First-principles data

Crystal, Space group, System, Theory, Remark, Electron band mass [m_0]
C12H14Cl2N2O8, "P-1, triclinic", -, mTASK, doubtful, 2.10
C10H14O4Ni, "P-1, triclinic", -, DFT-LDA, doubtful, 6.55
C8H32N4O16P4, "I-4, tetragonal", at 2 GPa, PBEsol+D3, -, 1.13
CAuClSe, "Cmcm, orthorhombic", -1.5% biaxial strain parallel to (010), rVV10, doubtful, 1.00
RhTeCl, "C2/m, monoclinic", -, DFT-LDA, doubtful, 0.44
AgC2N3, "Pnma, orthorhombic", -1.5% biaxial strain parallel to (001), r²SCAN, doubtful, 0.80
C52H46Se4, "P-1, triclinic", -, r²SCAN+D3(BJ), doubtful, 8.03
Hg3Mg5S7Se, "P3m1, trigonal", +2% biaxial strain parallel to (0001), DFT-LDA, -, 0.13
ZnTiN2, "I-42d, tetragonal", -, HSE, -, 0.66
C5H5FBrN, "P21/m, monoclinic", -, HSE06+D3, doubtful, 3.10
Pb3Zn3S2Se4, "P3m1, trigonal", -, TASK, -, 0.89
Li2CdSTe, "P3m1, trigonal", -, r²SCAN+SOC, -, 0.20
TiCl2, "Fmm2, orthorhombic", "(010) in-plane biaxial strain of +1%, no out-of-plane cell relaxation", OFR2, doubtful, 1.26
Be2Zn5S7, "R3m, rhombohedral", +3% biaxial strain parallel to (0001), r²SCAN, -, 0.25
Mg2LaZnAs3, "P63/mmc, hexagonal", -, r²SCAN, -, 0.45
Mg3CrN4, "C2/m, monoclinic", -, GGA-PBEsol, -, 1.10